DFT results

r2SCAN gives TaAl₃ in I4/mmm (D022 structure, under a constant hydrostatic pressure of 8 GPa, in tension along [001], other stresses relaxed, stress and strain counted from the hydrostatic state) (remark: past the first instability in r2SCAN) a distance between the Ta-Al neighbours that the load stretches most (at 32.5% tensile strain) of 3.319 Å.